First-principles data

compound, space group, system, functional, remark, result
SnGeSi2O8, P3, pressure: 4 GPa, PBEsol, -, calculated minimum vertical band gap 3.126 eV
Al2Sc3N5, C2/m, -, PBEsol, doubtful, conduction-band effective mass 0.32 m₀